TiSn₂O₄ in P4₂/mbc; r2SCAN meta-GGA; position of the strongest infrared absorption band: 405 cm⁻¹; IR intensity of the most intense mode: 3267 km/mol; infrared intensity sum: 9764 km/mol; ωLO,max: 645 cm⁻¹
BaBiO(BO₃) in C2/m; r2SCAN meta-GGA; position of the strongest infrared absorption band: 1283 cm⁻¹; IR intensity of the most intense mode: 1626 km/mol; infrared intensity sum: 4829 km/mol; ωLO,max: 1355 cm⁻¹
Zn₂Sn₂Sb₃P in C2; r2SCAN+rVV10 and r2SCAN; position of the strongest infrared absorption band: 307 cm⁻¹; IR intensity of the most intense mode: 327 km/mol; infrared intensity sum: 1319 km/mol; ωLO,max: 328 cm⁻¹
K₂FeCl₅·H₂O in Pnma; r2SCAN+U and HSE06; position of the strongest infrared absorption band: 3492 cm⁻¹; IR intensity of the most intense mode: 3042 km/mol; infrared intensity sum: 6569 km/mol; ωLO,max: 3524 cm⁻¹